DFT results

r2SCAN meta-GGA run on Y5S7 [C2/m] finished: formation energy = -2.43 eV per atom
MACE-MPA-0 (machine-learned potential) run on CoPd2Ni4 [R3m] finished: formation energy = 0.08 eV per atom